According to r2SCAN+SOC, a platinum substitutional on titanium in Ti2AlC MAX phase (space group P63/mmc, hexagonal) (6.25% Pt substitution) has a N(E) within ~0.4 eV of EF of 0.436 states/eV per atom.

According to HISS, the Ga4BP4Sb(11-20) surface (space group R3m, rhombohedral) (t_film = 3.8 Å) has a calculated lowest direct band-gap energy E_dir of 2.280 eV.

According to r2SCAN+D3(BJ), a neutral S vacancy (site 7 of 7) in TiMo3S7Se (space group Pm) (24-atom cell) has a mean radial displacement of the defect's first coordination shell (positive outward) of -0.014 Å and a maximum host-atom displacement of 0.048 Å.

At the r2SCAN+D3(BJ) level, a neutral phosphorus vacancy (site 1 of 2) in In6NP2As3 (space group P1, triclinic) (supercell size: 24 atoms) shows a calculated energy separation between the highest filled and lowest empty states of 0.000 eV.

According to DFT-HSE06, the La2STe2(100) surface (space group Cmc21, orthorhombic) (t_film = 9.0 Å) has an EA of 3.00 eV.

According to DFT-r2SCAN, a scandium substitutional on tantalum in MgTa2Pd9 (space group P4/mmm, tetragonal) (on 1 of 8 sublattice sites) (remark: doubtful) has an energy of substitution of -2.38 eV.

At the mBEEF level, a selenium substitutional on sulfur (site 3 of 4) in HgZn3S4 (space group Pm, monoclinic) (on 1 of 16 sublattice sites) shows a calculated widest DOS gap near the Fermi level EF of 1.750 eV and a calculated energy separation between the highest filled and lowest empty states of 1.750 eV.

According to DFT-PBEsol, ScHf2Al9 (space group P4/mmm, tetragonal) has a N(E) within ~0.4 eV of EF of 0.370 states/eV per atom.

According to DFT-PBEsol, a (110) film of MgSbSe2Br (approximately 11 Å thick, indexed in the ordered unit cell, with Cl on the outermost Br sites) has an EA of 4.16 eV.

According to DFT-r2SCAN, a (001) film of Sc3Se (around 8 angstroms thick, outermost scandium swapped out for indium) has a calculated VBM–CBM gap of 0.00 eV.

According to SCAN0, Te4O4Se3S (space group Cm, monoclinic) has a calculated VBM–CBM gap of 2.96 eV.

According to DFT-HSE06, GeSeO (space group P31, trigonal) has a calculated VBM–CBM gap of 2.53 eV.

According to SevenNet-0 (machine-learned potential), MnFe3PtNi3 (space group P4mm, tetragonal) has a mean atomic volume of 12.1 Å³/atom.

At the HSE03 level, a sheet of Hf2TaS3Te3 (space group Cm, monoclinic) (2 ML) shows a N(E) within ~0.2 eV of EF of 0.357 states/eV per atom.

At the DFT-r2SCAN level, the SrSc2In3(101) surface (space group P4/mmm, tetragonal) (t_film = 6.9 Å) shows a mean NN distance of 3.059 Å, a height difference between the highest and lowest nuclei in the film of 5.221 Å and a minimum distance between any two atoms of 2.938 Å.

At the DFT-r2SCAN level, the monoclinic wolframite ScNbO4(110) surface (t_film = 3.7 Å) shows an ionization potential (IP) of 7.30 eV.